Simulation summary

At the DFT-HSE06 level, Mg2Cd3Se3Te2 [R3m] shows a calculated band gap of 1.2 eV. According to SG4, MgAgO2 [Cmmm] has a calculated band gap of 0.0 eV.